First-principles data

Pd3La2Ge5 in #72
functional: DFT (r2SCAN)
magnetization M: 0.00 μ_B/atom